DFT results

Within HSE06 hybrid DFT, the point defect Tc(Zr) in monoclinic O₂Zr (charge +1, spin 1, about C1 symmetry, nucleus: O with 1 Tc at 1.97 Å and 2 Zr at 2.13 to 2.17 Å, 1.97 Å from the atom with the most spin) is found to have a p-projected spin magnetization within the atom's PAW sphere of 0.071 electrons.

Within HSE06 hybrid DFT, interstitial Ag in alpha-Al2O3 (R-3c) (charge 0, spin 1/2, about C3 symmetry, nucleus: O with 4 Al at 1.78 to 2.10 Å, 1.78 Å from the atom with the most spin, mean of 3 alike) (remark: this charge is never the stable one) is found to have a p-projected spin magnetization within the atom's PAW sphere of 0.012 electrons.

Within HSE06 hybrid DFT, the Cuᵢ-Sc(Hf) associate in m-HfO₂ (charge +1, spin 1/2, about C1 symmetry, nucleus: O with 1 Cu at 1.91 Å and 3 Hf at 2.13 to 2.20 Å, 1.91 Å from the atom with the most spin) is found to have a p-projected spin magnetization within the atom's PAW sphere of 0.073 electrons.

Within HSE06 hybrid DFT, the Ge(Y)-Ca(Y) associate in bixbyite O₃Y₂ (charge +1, spin 1/2, on the Y site with 6 O at a mean 2.28 Å and the Y site with 6 O at a mean 2.28 Å, about C1 symmetry, nucleus: O with 4 Y at 2.20 to 2.36 Å, 2.75 Å from the atom with the most spin) is found to have a p-projected spin magnetization within the atom's PAW sphere of 0.056 electrons.

The Hᵢ-V(B) associate in c-BN (charge 0, spin 1, about C3v symmetry, nucleus: N with 4 B at 1.56 to 1.58 Å, 2.46 Å from the atom with the most spin, mean of 6 alike) was studied in HSE06 hybrid DFT, where its p-projected spin magnetization within the atom's PAW sphere equals 0.029 electrons.

Ca on Ga's site next to Zn on Ga's site in wurtzite GaN (P63mc) (charge -1, spin 1/2, about Cs symmetry, nucleus: N with 3 Ga at 1.91 to 1.92 Å and 1 Zn at 2.00 Å, 3.11 Å from the atom with the most spin, mean of 2 alike) was studied in HSE06 hybrid DFT, where its p-projected spin magnetization within the atom's PAW sphere equals 0.018 electrons.

Within HSE06 hybrid DFT, the N(O)-La(Hf) associate in ordered Hf₀.₅Zr₀.₅O₂ (Pc, monoclinic) (polar orthorhombic phase, Hf and Zr in alternate (001) planes, charge +1, spin 1/2, on the O site with 2 Hf and 2 Zr at a mean 2.19 Å, about C1 symmetry, nucleus: O with 2 Hf at 2.03 to 2.21 Å and 1 Zr at 2.13 Å, 2.64 Å from the atom with the most spin) (remark: this charge is never the stable one) is found to have a p-projected spin magnetization within the atom's PAW sphere of 0.021 electrons.

Within HSE06 hybrid DFT, the V(O)-Ca(Ga) associate in beta-Ga₂O₃ (charge +2, spin 1/2, on the Ga site with 4 O at a mean 1.84 Å and the O site with 3 Ga at a mean 1.91 Å, about C1 symmetry, nucleus: O with 3 Ga at 1.86 to 1.90 Å, 2.89 Å from the atom with the most spin) is found to have a p-projected spin magnetization within the atom's PAW sphere of 0.024 electrons.